formula  case  method  remark  core-level Ta 4f binding-energy shift (relative to Ta on Hf's site at charge +1) [eV]
monoclinic hafnium dioxide  tantalum-nitrogen pair (Ta$_\text{Hf}$–N$_\text{i}$), charge 0, on the O site with 3 Hf at 2.04 to 2.14 Å, atom: Ta with 7 O at 1.99 to 2.30 Å and 1 N at 2.04 Å, part of the defect  PBEsol ΔSCF on r2SCAN geometries  such values missed their lab check, which had only other elements; the frozen core may make Ta's shifts 10 to 20% too large  -0.71